Relaxed structures from a DFT study of interstitial H in amorphous In-Ga-Zn oxide (In:Ga:Zn = 5:1:6)

They can include metastable forms and reference structures, such as a clean host or a free molecule. Learned potentials proposed many of the starting structures, and made any amorphous part.

A periodic cell (Ga6In30O90Zn36), relaxed in r2SCAN:
162
Lattice="12.7285 0 0 0 12.7285 0 0 0 12.7285" pbc="T T T"
O 8.257 2.964 0.063
O 4.233 3.112 0.081
O 5.24 7.109 0.182
Ga 12.493 8.487 0.279
O 11.729 2.243 0.414
O 8.364 5.874 0.383
Zn 11.386 4.225 0.501
O 0.31 5.104 0.54
In 7.045 10.352 0.491
In 4.627 5.091 0.568
O 12.489 10.35 0.564
Zn 3.953 1.253 0.941
Zn 9.297 7.439 0.983
O 3.377 9.028 1.236
O 2.084 0.997 1.311
O 9.121 10.361 1.295
In 10.811 11.574 1.37
Zn 1.288 11.809 1.385
O 9.735 0.716 1.478
O 5.807 1.514 1.54
O 2.967 6.097 1.487
In 8.278 4.291 1.822
Zn 5.157 8.278 1.786
In 7.7 0.657 1.892
O 0.428 7.95 1.934
O 10.319 3.987 2.116
O 6.018 4.542 2.106
O 12.364 0.004 2.273
In 1.057 5.844 2.28
O 6.317 9.724 2.287
In 11.229 1.956 2.522
Zn 1.977 8.979 2.567
O 9.955 7.824 2.768
O 7.884 2.558 3.039
Zn 8.929 9.555 3.037
O 0.193 3.101 3.058
O 1.505 10.798 3.069
In 1.798 1.843 3.22
In 5.723 2.712 3.347
Zn 11.799 8.225 3.316
O 5.269 7.215 3.424
O 3.616 2.798 3.493
O 8.068 5.631 3.546
O 7.755 12.107 3.487
Ga 6.246 5.708 3.58
O 10.64 10.794 3.629
O 12.105 6.19 3.722
O 4.632 12.198 3.846
Zn 12.577 11.755 3.974
O 1.789 5.387 4.205
In 9.993 6.103 4.174
In 6.296 10.75 4.161
O 2.333 8.211 4.313
O 10.458 1.293 4.449
Zn 9.429 12.375 4.354
Zn 9.178 2.803 4.505
In 2.972 11.205 4.469
O 1.605 0.292 4.628
Ga 4.085 7.847 4.678
In 12.668 4.312 4.814
O 5.407 4.6 4.824
O 8.097 9.522 4.776
O 4.578 9.62 4.901
In 3.239 4.195 5.017
O 6.08 1.727 5.119
O 10.612 4.244 5.111
Zn 0.946 7.109 5.093
O 12.428 8.797 5.078
O 1.45 2.966 5.547
Zn 4.898 0.355 5.563
In 10.473 9.864 5.603
O 9.966 7.551 5.8
O 12.194 11.497 5.88
O 8.318 3.427 6.112
Ga 1.626 1.259 6.22
O 4.116 6.779 6.153
Zn 8.085 8.188 6.195
O 5.916 11.531 6.335
O 9.484 11.722 6.259
O 0.231 5.882 6.489
Ga 7 2.296 6.556
In 0.702 10.01 6.616
O 2.659 11.011 6.605
O 3.457 1.096 6.76
In 5.535 5.293 6.844
Zn 4.65 10.153 6.833
Zn 10.066 3.668 6.941
In 11.115 0.279 7.029
O 3.316 4.349 7.118
O 7.295 6.6 7.066
In 11.432 7.113 7.308
O 0.399 0.943 7.535
O 11.339 9.268 7.511
In 7.711 11.541 7.453
O 7.551 0.902 7.647
O 5.855 3.301 7.591
Zn 3.094 7.633 7.568
Zn 1.51 4.976 7.679
O 1.376 8.492 7.733
O 7.722 9.441 7.699
O 10.373 2.035 7.944
Zn 3.982 2.616 7.877
O 10.313 5.333 7.979
O 4.564 8.798 8.11
Zn 3.264 12.291 8.07
Zn 6.212 7.749 8.33
Zn 8.403 5.696 8.44
O 10.807 11.885 8.813
O 0.442 3.81 8.865
O 5.562 5.861 8.897
O 2.222 6.402 8.922
Ga 11.131 10.117 9.14
In 8.588 1.847 9.161
O 2.655 0.914 9.397
O 8.17 3.897 9.365
In 0.806 1.829 9.452
O 11.922 6.971 9.466
O 4.311 11.482 9.512
Zn 6.177 3.711 9.587
In 11.59 4.855 9.602
O 4.176 3.349 9.672
In 3.782 5.375 9.725
Zn 7.928 9.522 9.666
In 1.164 8.139 9.846
O 7.625 11.527 9.77
Zn 4.695 9.522 10.001
O 0.019 9.946 10.019
O 6.398 8.443 10.144
O 9.802 9.271 10.104
O 8.627 6.492 10.285
O 6.667 1.674 10.428
Zn 11.159 0.048 10.468
Zn 10.337 7.41 10.602
O 9.634 1.191 10.801
Zn 2.923 12.359 10.825
In 5.883 12.366 10.761
O 3.11 8.796 10.876
O 0.219 0.383 10.985
Zn 3.447 2.319 11.084
O 1.552 2.759 11.347
Zn 8.719 12.218 11.298
O 10.678 4.412 11.364
In 8.583 4.596 11.365
O 6.323 4.663 11.518
Zn 0.341 11.088 11.504
O 3.151 5.522 11.64
In 6.913 7.04 11.63
O 4.331 0.674 11.803
O 0.923 7.668 11.884
O 5.399 10.543 11.888
O 10.442 11.506 11.892
Zn 1.595 4.5 12.093
Zn 9.748 9.666 12.12
In 6.226 2.507 12.307
O 2.116 11.435 12.298
Zn 3.601 10.225 12.448
In 2.932 7.456 12.541
O 10.799 7.981 12.476
O 8.027 8.606 12.509
Zn 0.689 1.536 12.622
Zn 9.914 1.88 12.57
O 7.338 12.403 12.657

A periodic cell (Ga6HIn30O90Zn36, charge +1), relaxed in r2SCAN:
163
Lattice="12.7285 0 0 0 12.7285 0 0 0 12.7285" pbc="T T T"
O 8.225 2.973 0.023
In 4.818 4.988 0.327
O 0.061 5.448 0.325
O 5.224 7.116 0.251
Ga 12.44 7.304 0.287
O 11.732 2.347 0.436
Zn 11.266 4.272 0.41
O 8.334 5.885 0.38
In 7.02 10.459 0.438
Zn 3.967 1.17 0.929
Zn 9.198 7.455 1.025
O 12.263 10.222 1.126
O 2.712 5.575 1.154
O 3.357 8.979 1.159
O 2.085 1.058 1.337
O 9.029 10.474 1.316
In 10.757 11.691 1.426
O 9.736 0.823 1.494
Zn 1.187 11.884 1.488
O 5.77 1.379 1.695
In 8.265 4.302 1.798
Zn 5.176 8.372 1.774
O 0.431 7.718 1.956
In 7.738 0.646 2.055
O 10.318 4.06 2.091
O 6.027 4.562 2.067
O 6.206 9.907 2.233
In 0.941 5.509 2.316
O 12.357 0.147 2.366
Zn 1.875 8.985 2.395
In 11.239 2.084 2.526
O 10.024 7.974 2.699
Zn 11.783 9.02 2.782
O 0.293 3.362 2.919
Zn 8.856 9.637 3.044
O 7.874 2.604 3.051
O 1.527 10.765 3.113
In 1.826 1.973 3.234
In 5.704 2.754 3.368
O 5.353 7.291 3.398
O 8.124 5.715 3.484
Ga 6.294 5.758 3.502
O 3.622 2.919 3.569
O 10.675 10.78 3.634
O 7.845 12.091 3.61
O 12.103 6.062 3.737
H 2.386 6.929 3.92
O 4.641 12.268 3.875
O 2.483 7.933 4.023
Zn 12.611 11.89 4.036
In 10.049 6.268 4.087
O 1.855 5.537 4.213
In 6.265 10.793 4.186
O 10.463 1.41 4.419
Zn 9.151 2.916 4.514
In 2.977 11.297 4.474
Zn 9.494 12.462 4.476
O 1.601 0.375 4.597
Ga 4.244 7.91 4.717
O 7.97 9.49 4.723
O 5.484 4.641 4.771
In 12.605 4.325 4.909
Zn 0.52 7.216 4.922
O 12.538 8.998 4.89
O 4.485 9.687 4.948
O 6.112 1.74 5.124
O 10.549 4.314 5.12
In 3.284 4.355 5.072
O 1.425 3.01 5.448
Zn 4.914 0.395 5.609
In 10.573 9.88 5.615
O 10.048 7.673 5.776
O 12.218 11.569 5.917
O 4.124 6.673 6.048
O 8.274 3.493 6.144
Ga 1.629 1.323 6.204
Zn 8.119 8.245 6.17
O 5.976 11.557 6.286
O 9.552 11.708 6.319
O 0.162 5.954 6.467
Ga 7.023 2.28 6.579
In 0.743 10.06 6.599
O 2.634 11.1 6.599
O 3.433 1.129 6.777
In 5.741 5.29 6.762
Zn 10.041 3.686 6.939
O 7.406 6.627 7.019
Zn 4.651 10.31 6.977
In 11.179 0.278 7.163
O 3.223 4.361 7.171
In 11.372 7.122 7.385
Zn 3.125 7.591 7.468
In 7.724 11.539 7.463
O 0.442 1.046 7.552
O 5.85 3.305 7.568
O 11.439 9.286 7.552
O 7.617 0.902 7.656
Zn 1.438 5.072 7.658
O 1.46 8.549 7.688
O 7.797 9.45 7.718
Zn 4.002 2.649 7.815
O 10.398 2.069 7.943
O 10.292 5.343 8.001
O 4.611 8.712 7.976
Zn 3.173 12.335 8.132
Zn 6.281 7.756 8.292
Zn 8.375 5.663 8.454
O 0.424 3.882 8.849
O 5.595 5.879 8.762
O 2.221 6.445 8.877
O 10.961 11.89 8.929
O 4.59 11.351 9.023
In 8.659 1.817 9.189
Ga 11.216 10.108 9.219
O 8.127 3.846 9.368
O 2.596 0.812 9.517
In 0.853 1.967 9.463
In 3.801 5.323 9.518
O 11.938 6.962 9.511
O 4.173 3.29 9.639
Zn 6.155 3.61 9.636
In 11.552 4.848 9.625
Zn 7.97 9.552 9.695
In 1.23 8.167 9.775
O 7.633 11.539 9.802
Zn 4.693 9.483 9.864
O 6.41 8.477 10.106
O 8.604 6.506 10.248
O 9.846 9.299 10.171
O 0.054 9.909 10.178
O 6.597 1.598 10.371
In 5.696 12.315 10.528
Zn 10.28 7.411 10.56
Zn 11.346 12.643 10.667
O 9.72 1.127 10.807
O 3.139 8.858 10.815
O 0.316 0.641 11.031
Zn 3.509 2.255 11.086
Zn 2.225 12.511 11.109
O 10.568 4.338 11.313
In 8.48 4.623 11.348
Zn 8.712 12.227 11.31
O 6.306 4.91 11.401
O 1.671 2.956 11.451
O 3.325 5.612 11.461
In 6.878 7.092 11.601
O 4.114 0.456 11.784
O 5.386 10.591 11.817
O 1.002 7.964 11.924
O 10.44 11.487 11.979
Zn 0.337 10.013 12.087
Zn 9.837 9.623 12.238
Zn 1.828 4.639 12.305
In 6.385 2.004 12.4
Zn 3.586 10.291 12.389
Zn 9.921 1.908 12.538
In 3.061 7.444 12.455
O 10.77 7.783 12.464
O 8.014 8.652 12.52
O 1.882 11.226 12.472
Zn 0.728 1.745 12.673
O 4.504 2.96 12.696
O 7.333 12.597 12.699

A periodic cell (Ga6HIn30O90Zn36, charge +1), relaxed in HSE06:
163
Lattice="12.7285 0 0 0 12.7285 0 0 0 12.7285" pbc="T T T"
O 8.204 2.981 0.013
O 5.233 7.11 0.249
In 4.846 4.991 0.316
O 0.054 5.442 0.343
Ga 12.442 7.292 0.283
O 11.714 2.332 0.426
Zn 11.261 4.259 0.402
O 8.332 5.871 0.382
In 7.023 10.466 0.447
Zn 3.96 1.191 0.92
Zn 9.189 7.449 1.017
O 12.225 10.213 1.106
O 2.702 5.582 1.16
O 3.348 8.962 1.157
O 2.076 1.075 1.35
O 9.03 10.463 1.335
In 10.737 11.691 1.407
O 9.718 0.813 1.488
Zn 1.193 11.9 1.495
O 5.77 1.385 1.7
In 8.262 4.297 1.795
Zn 5.173 8.368 1.777
O 0.415 7.723 1.954
In 7.733 0.65 2.077
O 10.302 4.02 2.076
O 6.027 4.57 2.071
O 6.153 9.943 2.205
In 0.936 5.516 2.315
O 12.329 0.116 2.355
Zn 1.873 8.978 2.404
In 11.235 2.065 2.507
O 10.004 7.952 2.704
Zn 11.732 9.014 2.717
O 0.286 3.355 2.911
O 7.856 2.609 3.042
Zn 8.859 9.63 3.076
O 1.535 10.767 3.112
In 1.824 1.99 3.238
In 5.699 2.765 3.36
O 5.375 7.298 3.404
O 8.135 5.698 3.488
Ga 6.305 5.759 3.505
O 3.62 2.924 3.561
O 7.837 12.093 3.619
O 12.096 6.062 3.734
O 10.683 10.723 3.664
H 2.401 6.924 3.905
O 4.634 12.264 3.884
O 2.505 7.916 4.004
Zn 12.619 11.87 4.035
In 10.047 6.271 4.101
O 1.844 5.529 4.205
In 6.245 10.789 4.169
O 10.449 1.401 4.375
Zn 9.16 2.917 4.493
In 2.972 11.308 4.47
Zn 9.494 12.442 4.489
O 1.596 0.386 4.584
Ga 4.256 7.918 4.709
O 7.869 9.448 4.684
O 5.471 4.664 4.771
In 12.608 4.329 4.891
Zn 0.526 7.203 4.918
O 4.463 9.695 4.939
In 3.277 4.353 5.049
O 12.598 8.996 4.96
O 6.088 1.777 5.128
O 10.565 4.318 5.117
O 1.411 3.007 5.428
Zn 4.928 0.399 5.605
In 10.655 9.876 5.645
O 10.057 7.689 5.777
O 12.245 11.557 5.937
O 8.3 3.464 6.135
O 4.132 6.704 6.05
Ga 1.629 1.329 6.194
Zn 8.118 8.265 6.167
O 5.981 11.561 6.282
O 9.574 11.686 6.327
O 0.158 5.952 6.474
Ga 7.022 2.295 6.573
In 0.783 10.053 6.624
O 2.638 11.121 6.584
O 3.429 1.143 6.772
In 5.716 5.317 6.757
Zn 10.057 3.669 6.93
O 7.399 6.629 7.024
Zn 4.644 10.319 6.963
O 3.213 4.369 7.126
In 11.203 0.248 7.188
In 11.367 7.104 7.385
In 7.724 11.548 7.446
O 0.447 1.06 7.546
Zn 3.155 7.595 7.498
O 5.864 3.336 7.559
O 11.461 9.257 7.575
O 7.608 0.909 7.652
Zn 1.438 5.067 7.673
O 7.812 9.473 7.711
Zn 4.01 2.684 7.786
O 1.517 8.594 7.751
O 10.396 2.032 7.925
O 10.292 5.329 7.999
O 4.631 8.736 7.981
Zn 3.18 12.362 8.132
Zn 6.288 7.766 8.297
Zn 8.372 5.652 8.453
O 5.563 5.905 8.743
O 0.41 3.874 8.869
O 2.234 6.434 8.89
O 11.003 11.864 8.938
O 4.573 11.366 9.038
In 8.667 1.815 9.17
Ga 11.232 10.083 9.235
O 8.126 3.828 9.379
O 2.588 0.828 9.52
In 0.856 1.966 9.46
O 11.928 6.943 9.505
O 4.171 3.311 9.621
Zn 6.156 3.585 9.632
In 11.542 4.847 9.624
In 3.817 5.337 9.55
Zn 7.974 9.571 9.683
In 1.245 8.158 9.792
O 7.621 11.552 9.793
Zn 4.694 9.488 9.866
O 6.422 8.483 10.111
O 8.599 6.498 10.249
O 9.848 9.296 10.176
O 0.057 9.877 10.199
O 6.581 1.583 10.387
In 5.684 12.314 10.525
Zn 10.274 7.409 10.564
Zn 11.335 12.643 10.675
O 9.706 1.132 10.793
O 3.151 8.842 10.834
O 0.309 0.654 11.019
Zn 3.522 2.27 11.074
Zn 2.224 12.526 11.118
O 10.556 4.355 11.304
In 8.469 4.628 11.347
Zn 8.689 12.243 11.303
O 6.307 4.944 11.384
O 1.683 2.959 11.46
O 3.338 5.61 11.481
In 6.882 7.104 11.597
O 4.108 0.467 11.783
O 5.395 10.612 11.822
O 1.013 7.936 11.928
O 10.411 11.495 11.979
Zn 0.369 9.999 12.1
Zn 9.84 9.62 12.242
Zn 1.838 4.639 12.32
In 6.39 1.978 12.411
Zn 3.596 10.278 12.4
Zn 9.892 1.904 12.538
In 3.071 7.433 12.467
O 10.773 7.775 12.47
O 8.008 8.657 12.528
O 1.891 11.231 12.482
Zn 0.719 1.759 12.663
O 4.535 2.97 12.684
O 7.337 12.597 12.725

A periodic cell (Ga6HIn30O90Zn36, charge +1), relaxed in r2SCAN:
163
Lattice="12.7285 0 0 0 12.7285 0 0 0 12.7285" pbc="T T T"
O 8.232 2.981 0.044
In 4.818 4.98 0.306
O 0.039 5.462 0.293
O 5.214 7.112 0.253
Ga 12.433 7.334 0.295
O 11.728 2.391 0.445
Zn 11.226 4.306 0.402
O 8.336 5.885 0.377
In 7.016 10.43 0.467
Zn 3.983 1.139 0.917
Zn 9.203 7.459 1.007
O 2.688 5.569 1.135
O 12.211 10.166 1.111
O 3.341 8.964 1.197
O 2.096 1.096 1.304
O 9.031 10.473 1.295
In 10.768 11.693 1.438
O 9.739 0.835 1.499
Zn 1.227 11.932 1.485
O 5.759 1.355 1.718
In 8.256 4.327 1.816
Zn 5.155 8.341 1.812
O 0.433 7.692 1.973
In 7.74 0.64 2.06
O 10.329 4.129 2.121
O 6.009 4.545 2.066
O 12.369 0.174 2.327
In 0.879 5.477 2.284
O 6.343 9.751 2.302
Zn 1.852 8.966 2.441
In 11.245 2.097 2.519
O 10.059 7.946 2.684
Zn 11.795 9.054 2.814
O 7.865 2.611 3.045
O 0.314 3.388 2.967
Zn 8.868 9.623 3.009
O 1.498 10.811 3.079
In 1.849 1.969 3.208
H 3.048 5.882 3.252
O 5.037 7.102 3.331
In 5.699 2.747 3.378
Ga 6.246 5.753 3.498
O 8.08 5.79 3.47
O 10.655 10.852 3.598
O 7.843 12.084 3.612
O 3.624 2.889 3.671
O 12.253 6.03 3.82
O 2.341 5.649 3.885
O 4.565 12.042 3.876
Zn 12.671 11.949 4.04
In 10.082 6.276 4.067
In 6.328 10.741 4.231
O 2.346 8.421 4.341
O 10.467 1.444 4.408
Zn 9.522 12.464 4.45
Zn 9.119 2.898 4.517
In 3.03 10.848 4.476
O 1.524 0.457 4.589
Ga 4.058 7.802 4.736
O 5.512 4.605 4.794
Zn 0.73 7.321 4.826
O 8.175 9.519 4.793
O 12.388 8.986 4.857
In 12.506 4.275 4.978
O 4.726 9.486 5.039
O 6.069 1.643 5.094
O 10.47 4.347 5.11
In 3.311 4.317 5.204
Zn 4.794 0.322 5.511
O 1.423 3.139 5.523
In 10.481 9.885 5.576
O 10.053 7.593 5.787
O 12.205 11.58 5.902
O 8.204 3.45 6.13
O 4.04 6.55 6.079
Ga 1.606 1.365 6.182
Zn 8.162 8.212 6.221
O 5.978 11.554 6.286
O 9.539 11.748 6.316
O 0.288 5.96 6.377
In 0.69 10.027 6.542
Ga 6.969 2.199 6.554
O 2.634 10.991 6.575
O 3.401 1.1 6.753
In 5.806 5.23 6.774
Zn 9.948 3.692 6.955
Zn 4.762 10.227 7.005
O 7.403 6.617 7.051
In 11.171 0.281 7.152
O 3.199 4.287 7.295
In 11.476 7.132 7.319
O 0.409 1.106 7.524
Zn 3.052 7.571 7.461
O 11.386 9.299 7.522
In 7.726 11.535 7.466
O 5.823 3.24 7.557
O 7.587 0.881 7.68
Zn 1.413 5.045 7.68
O 1.344 8.484 7.655
O 7.759 9.446 7.723
O 10.356 2.068 7.922
Zn 3.998 2.548 7.878
O 10.331 5.348 7.961
O 4.557 8.644 8.009
Zn 3.164 12.259 8.075
Zn 6.232 7.692 8.324
Zn 8.426 5.687 8.463
O 5.596 5.801 8.773
O 0.401 3.877 8.868
O 2.19 6.436 8.901
O 10.962 11.899 8.924
O 4.594 11.316 9.022
In 8.639 1.81 9.194
Ga 11.205 10.112 9.195
In 0.861 1.956 9.445
O 8.131 3.854 9.354
O 2.579 0.754 9.462
In 3.764 5.267 9.476
O 11.937 6.967 9.482
Zn 6.16 3.627 9.629
In 11.532 4.859 9.622
O 4.199 3.247 9.676
Zn 7.953 9.539 9.698
In 1.205 8.164 9.777
O 7.625 11.524 9.827
Zn 4.672 9.463 9.875
O 6.39 8.461 10.112
O 9.837 9.316 10.167
O 0.036 9.907 10.173
O 8.615 6.508 10.25
O 6.608 1.584 10.387
Zn 10.287 7.433 10.534
In 5.69 12.295 10.534
Zn 11.341 12.646 10.661
O 9.711 1.128 10.81
O 3.12 8.873 10.836
O 0.311 0.651 11.027
Zn 3.507 2.247 11.121
Zn 2.214 12.494 11.078
O 10.554 4.323 11.303
In 8.475 4.619 11.347
Zn 8.707 12.223 11.327
O 1.674 2.958 11.432
O 6.317 4.909 11.409
O 3.337 5.606 11.439
In 6.877 7.088 11.613
O 4.095 0.439 11.769
O 0.999 7.967 11.928
O 5.374 10.588 11.87
O 10.447 11.504 11.985
Zn 0.319 10.023 12.087
Zn 9.856 9.634 12.237
Zn 1.815 4.656 12.265
In 6.402 1.997 12.412
O 10.765 7.78 12.445
Zn 3.562 10.28 12.411
Zn 9.924 1.908 12.537
In 3.058 7.438 12.455
O 8.019 8.647 12.507
O 1.866 11.234 12.47
Zn 0.711 1.762 12.654
O 4.521 2.944 12.711
O 7.328 12.586 12.723

A periodic cell (Ga6HIn30O90Zn36, charge +1), relaxed in HSE06:
163
Lattice="12.7285 0 0 0 12.7285 0 0 0 12.7285" pbc="T T T"
O 8.22 2.984 0.033
O 7.332 12.585 0.024
O 5.221 7.102 0.249
In 4.844 4.98 0.293
O 0.037 5.457 0.315
Ga 12.438 7.325 0.294
O 11.718 2.373 0.435
Zn 11.23 4.29 0.394
O 8.347 5.869 0.385
In 7.018 10.434 0.476
Zn 3.985 1.142 0.897
Zn 9.207 7.452 1.007
O 2.687 5.573 1.137
O 12.2 10.16 1.11
O 3.339 8.946 1.189
O 2.095 1.104 1.304
O 9.031 10.463 1.303
In 10.758 11.682 1.433
O 9.728 0.818 1.498
Zn 1.231 11.932 1.496
O 5.757 1.358 1.72
In 8.258 4.316 1.812
Zn 5.157 8.332 1.811
O 0.43 7.694 1.969
In 7.737 0.643 2.074
O 10.317 4.076 2.105
O 6.009 4.544 2.069
O 12.35 0.149 2.312
In 0.881 5.489 2.285
O 6.311 9.776 2.289
Zn 1.851 8.967 2.433
In 11.246 2.077 2.5
O 10.054 7.929 2.697
Zn 11.782 9.051 2.812
O 7.847 2.612 3.034
O 0.319 3.397 2.963
Zn 8.888 9.622 3.028
O 1.52 10.817 3.095
In 1.852 1.991 3.183
H 3.05 5.849 3.208
O 5.08 7.107 3.341
In 5.693 2.749 3.372
Ga 6.262 5.74 3.503
O 8.094 5.767 3.473
O 10.643 10.825 3.616
O 7.832 12.098 3.623
O 3.619 2.893 3.672
O 12.255 6.039 3.813
O 2.362 5.648 3.865
O 4.556 12.008 3.888
Zn 12.692 11.964 4.049
In 10.076 6.287 4.089
In 6.332 10.736 4.226
O 2.37 8.419 4.328
O 10.462 1.443 4.369
Zn 9.131 2.902 4.49
In 3.057 10.782 4.476
Zn 9.525 12.455 4.453
O 1.459 0.54 4.577
Ga 4.076 7.791 4.727
O 5.506 4.617 4.802
Zn 0.73 7.331 4.829
O 8.146 9.517 4.79
O 12.404 8.995 4.878
In 12.504 4.295 4.957
O 4.745 9.469 5.048
O 6.037 1.669 5.1
O 10.483 4.362 5.108
In 3.309 4.321 5.187
Zn 4.788 0.317 5.498
O 1.409 3.2 5.559
In 10.506 9.893 5.595
O 10.047 7.604 5.795
O 12.211 11.574 5.916
O 8.231 3.413 6.114
O 4.04 6.566 6.082
Ga 1.59 1.412 6.175
Zn 8.149 8.225 6.235
O 5.984 11.557 6.281
O 9.552 11.745 6.325
O 0.274 5.984 6.383
Ga 6.968 2.207 6.546
O 2.625 10.997 6.546
In 0.697 10.028 6.553
O 3.382 1.117 6.74
In 5.765 5.251 6.78
Zn 9.959 3.669 6.946
Zn 4.78 10.228 7.009
O 7.382 6.615 7.065
In 11.184 0.262 7.177
O 3.215 4.306 7.267
In 11.455 7.12 7.323
In 7.727 11.549 7.449
O 0.401 1.131 7.518
O 5.841 3.264 7.549
Zn 3.064 7.583 7.476
O 11.393 9.28 7.529
O 7.575 0.886 7.679
Zn 1.408 5.032 7.667
O 1.38 8.531 7.693
O 7.77 9.477 7.721
Zn 4.015 2.571 7.85
O 10.344 2.037 7.919
O 10.327 5.331 7.96
O 4.572 8.65 8.019
Zn 3.159 12.275 8.059
Zn 6.225 7.676 8.353
Zn 8.423 5.672 8.467
O 5.564 5.798 8.776
O 0.401 3.874 8.888
O 2.186 6.431 8.897
O 11.002 11.876 8.929
O 4.579 11.325 9.023
In 8.63 1.807 9.187
Ga 11.214 10.09 9.204
In 0.864 1.954 9.441
O 8.13 3.839 9.371
O 2.564 0.757 9.454
In 3.745 5.268 9.486
O 11.923 6.953 9.471
Zn 6.156 3.646 9.627
In 11.53 4.857 9.613
O 4.196 3.26 9.658
Zn 7.951 9.557 9.688
In 1.207 8.154 9.782
O 7.613 11.535 9.826
Zn 4.671 9.464 9.877
O 6.399 8.462 10.124
O 9.836 9.311 10.169
O 0.032 9.874 10.19
O 8.61 6.5 10.254
O 6.595 1.564 10.402
Zn 10.281 7.43 10.542
In 5.679 12.292 10.524
Zn 11.327 12.644 10.668
O 9.696 1.13 10.801
O 3.125 8.858 10.848
O 0.304 0.661 11.01
Zn 3.521 2.259 11.11
Zn 2.21 12.503 11.079
O 10.553 4.35 11.293
Zn 8.689 12.234 11.329
O 1.687 2.959 11.438
In 8.476 4.623 11.351
O 6.329 4.936 11.406
O 3.346 5.603 11.447
In 6.886 7.095 11.617
O 4.088 0.445 11.756
O 1.009 7.939 11.925
O 5.383 10.61 11.876
O 10.43 11.507 11.991
Zn 0.346 10.01 12.099
Zn 9.856 9.631 12.239
Zn 1.823 4.657 12.276
In 6.412 1.977 12.418
Zn 3.57 10.267 12.414
Zn 9.902 1.893 12.542
In 3.067 7.426 12.456
O 10.772 7.777 12.453
O 8.012 8.647 12.521
O 1.874 11.236 12.475
Zn 0.705 1.767 12.637
O 4.552 2.951 12.697

A periodic cell (Ga6HIn30O90Zn36, charge +1), relaxed in r2SCAN:
163
Lattice="12.7285 0 0 0 12.7285 0 0 0 12.7285" pbc="T T T"
O 4.401 3.082 0.019
O 8.046 2.942 0.076
O 7.339 12.598 0.095
O 5.232 7.223 0.196
In 4.863 5.116 0.333
O 0.13 5.393 0.307
Ga 12.456 7.231 0.254
O 11.622 2.396 0.428
Zn 11.233 4.346 0.432
O 8.287 5.883 0.368
In 7.024 10.447 0.421
H 3.944 2.645 0.755
Zn 9.207 7.425 1.012
O 11.908 9.974 1.022
O 2.778 5.586 1.124
O 3.31 9.05 1.073
O 8.989 10.525 1.345
In 10.76 11.719 1.438
Zn 1.384 12.14 1.434
O 9.746 0.864 1.566
O 2.523 1.004 1.591
Zn 5.101 8.444 1.749
O 5.778 1.431 1.837
In 8.234 4.323 1.809
O 0.506 7.695 1.89
In 7.76 0.711 2.123
O 10.294 4.095 2.102
O 6.024 4.637 2.079
O 12.414 0.177 2.23
Zn 4.22 0.384 2.18
O 6.111 9.987 2.206
In 1.04 5.556 2.319
Zn 1.877 9 2.37
In 11.283 2.118 2.534
O 10.034 7.956 2.682
Zn 11.807 8.922 2.784
O 0.322 3.397 2.888
O 1.504 10.848 2.948
Zn 8.957 9.635 3.028
O 7.888 2.67 3.126
In 1.877 2.064 3.291
O 5.165 7.269 3.313
In 5.75 2.902 3.457
O 8.117 5.812 3.466
Ga 6.292 5.869 3.492
O 10.666 10.887 3.607
O 3.665 3.038 3.651
O 12.127 6.114 3.7
O 7.8 12.167 3.689
O 4.504 12.13 3.801
Zn 12.695 11.935 3.967
In 10.078 6.282 4.091
O 1.858 5.621 4.235
In 6.364 10.711 4.196
O 2.373 8.501 4.254
O 10.522 1.428 4.43
In 2.963 10.869 4.439
Zn 9.537 12.472 4.429
Zn 9.214 2.938 4.538
O 1.6 0.386 4.558
Ga 4.064 7.867 4.666
O 8.085 9.476 4.72
O 5.561 4.72 4.792
Zn 0.768 7.277 4.805
O 12.439 8.973 4.829
In 12.647 4.411 4.893
O 4.69 9.582 4.989
O 6.009 1.721 5.136
O 10.575 4.343 5.14
In 3.297 4.5 5.135
O 1.44 3.039 5.437
Zn 4.835 0.325 5.56
In 10.569 9.904 5.583
O 10.051 7.67 5.799
O 12.242 11.575 5.862
O 4.05 6.611 6.008
Ga 1.626 1.315 6.144
O 8.263 3.464 6.153
Zn 8.16 8.245 6.214
O 5.996 11.566 6.211
O 9.569 11.73 6.282
O 0.21 6.006 6.442
In 0.732 10.019 6.518
O 2.658 11.019 6.536
Ga 6.995 2.245 6.554
O 3.407 1.074 6.795
In 5.806 5.268 6.786
Zn 10.043 3.695 6.955
Zn 4.76 10.248 6.972
In 11.178 0.301 7.09
O 7.421 6.638 7.072
O 3.178 4.327 7.248
In 11.422 7.141 7.352
In 7.752 11.554 7.415
O 0.436 1.073 7.496
Zn 3.134 7.561 7.478
O 7.596 0.886 7.638
O 5.839 3.275 7.578
O 11.489 9.314 7.553
Zn 1.396 5.105 7.678
O 1.471 8.564 7.681
O 7.866 9.496 7.713
Zn 4.006 2.61 7.788
O 10.375 2.059 7.941
O 10.334 5.352 8.008
O 4.628 8.661 7.988
Zn 3.17 12.25 8.088
Zn 6.265 7.683 8.348
Zn 8.419 5.662 8.476
O 5.519 5.836 8.756
O 0.444 3.911 8.928
O 2.23 6.45 8.894
O 4.668 11.307 8.889
O 10.94 11.904 8.856
In 8.61 1.843 9.174
Ga 11.289 10.158 9.212
In 0.903 1.956 9.361
O 8.097 3.88 9.355
In 3.736 5.174 9.486
O 11.961 7.012 9.499
O 2.428 0.482 9.601
O 4.087 3.115 9.683
Zn 6.111 3.523 9.673
In 11.547 4.886 9.667
In 1.248 8.205 9.74
Zn 8.07 9.571 9.686
O 7.676 11.545 9.813
Zn 4.738 9.476 9.867
O 6.481 8.506 10.086
O 9.963 9.336 10.21
O 0.215 10.171 10.183
O 6.675 1.634 10.34
O 8.608 6.501 10.261
In 5.73 12.29 10.394
Zn 10.271 7.421 10.551
Zn 1.358 11.919 10.608
Zn 11.098 12.711 10.584
O 3.107 8.951 10.768
O 0.08 0.706 10.859
O 9.596 1.201 10.855
Zn 3.421 1.885 11.078
O 10.522 4.376 11.337
In 8.407 4.574 11.363
O 6.254 4.941 11.388
O 3.329 5.644 11.424
Zn 8.639 12.259 11.385
O 1.732 2.86 11.461
In 6.923 7.126 11.591
O 4.547 0.544 11.804
O 5.383 10.564 11.763
O 0.968 7.985 11.87
O 10.387 11.552 11.996
Zn 0.35 9.913 12.24
Zn 1.924 4.582 12.298
Zn 3.547 10.44 12.311
Zn 0.46 1.835 12.397
In 6.194 1.782 12.423
In 3.075 7.504 12.37
Zn 9.98 9.628 12.356
O 1.779 11.28 12.423
O 10.772 7.65 12.451
O 8.077 8.671 12.514
Zn 9.774 1.945 12.606
